According to PBEsol, WMnPd$_{14}$ intermetallic (space group P4/mmm) has a density of states within about 0.4 eV of the Fermi energy of 1.071 states/eV per atom, a spin polarisation of the electronic states near the Fermi level of 3.05 % and a maximum spin magnetic moment on a single atom of 3.830 μ_B. According to HSE06, Al$_{\mathrm{Mo}}$ (6-fold site) in Mo$_3$B$_2$ (molybdenum boride) (space group P4/mbm) (substituted fraction x = 1/18) has an energy of substitution of 0.88 eV. According to PBEsol, the (100) surface of AuAg$_4$In intermetallic (space group C2/m) (slab thickness = 4.3 Å) (remark: doubtful) has a density of states within about 0.2 eV of the Fermi energy of 0.373 states/eV per atom. At the PET-MAD-S 1.6 (machine-learned potential) level, SrPdIn (space group P-62m) shows a C$_{44}$ of 33.06 GPa, a Poisson's ratio (Voigt–Reuss–Hill average) of 0.316, a polycrystalline longitudinal sound velocity of 3.542 km/s, a shear sound speed (polycrystalline) of 1.839 km/s and a Debye temperature from elastic constants of 210.5 K. According to PBEsol, V$_{\mathrm{Cu}}^{0}$ (site 2 of 3) in AgCu$_2$ intermetallic (space group C2/m) (periodic cell with 36 atoms) (remark: doubtful: it relaxed to a cell whose proportions differ from the given one's by over 8%) has a density of states within about 0.4 eV of the Fermi energy of 0.302 states/eV per atom. At the BLYP level, the (100) surface of PdCu$_3$ intermetallic (space group I4/mmm) (slab thickness = 7.4 Å) shows a density of states within about 0.2 eV of the Fermi energy of 0.315 states/eV per atom. According to vdW-DF3-opt2, a (100) thin film of Na$_4$InBr$_5$ (sodium indium bromide) (~14 Å thick ({310} of the parent cubic lattice), outermost Na replaced by Ag) has an IP of 4.87 eV. According to DD-r2SCANH, Y substituting for Ba (10-fold site) in Ba4OBr6 (space group P63mc) (1 in 16) has a calculated maximum gap around the Fermi energy of 4.871 eV, a calculated gap between the highest occupied and lowest unoccupied levels of 1.864 eV, a total magnetic moment per cell of 1 μ_B and a maximum spin magnetic moment on a single atom of 0.145 μ_B.